First-principles data

Within r2SCAN, GaZnCsS3 (Amm2) is found to have a calculated band gap of 2.88 eV.

Within r²SCAN+rVV10, NiCs2O2 (I4/mmm) is found to have a largest atomic moment of 1.26 μB, a magnetisation of 0.00 T and a lead of parallel spins over the best other order of -5 meV per magnetic atom.